First-principles data

Calculations on a sheet of WMoS3Se (-1% uniaxial strain in its plane, at right angles to a shortest lattice vector) with Stillinger-Weber (force field) yield a lowest Γ-point phonon frequency excluding acoustic modes (imaginary reported as negative) of 130.9 1/cm. Calculations on LaNbB4 (P6/mmm) with DFT (PBEsol) yield a D(E) averaged from about 0.2 eV below to about 0.2 eV above E_F of 0.159 states/eV per atom, a Voigt–Reuss–Hill shear modulus of 203.5 GPa, a Young's modulus E in the Hill approximation of 459.4 GPa, a C11 of 493.7 GPa, a C12 of 22.67 GPa and a C13 of 103.6 GPa.